Simulation summary

Formula & Space group & Method & Result \\
\hline
Cu1 Pd4 Sb3 Y2 & P-4m2 & r2SCAN & electrons per atom (filled shells, Sb 5s) 1.5; band centre from the Fermi level (filled shells, Sb 5s) -10.35 eV; electrons per atom (filled shells, Sb 5p) 3.6; band centre from the Fermi level (filled shells, Sb 5p) -3.77 eV \\
C18H10S2 & P2_1/c & r2SCAN+rVV10 & electrons per atom (filled shells, C 2p) 3.1; electrons per atom (filled shells, H 1s) 0.7; band centre from the valence band top (filled shells, H 1s) -6.70 eV; electrons per atom (filled shells, S 3p) 3.9; band centre from the valence band top (filled shells, S 3p) -4.09 eV \\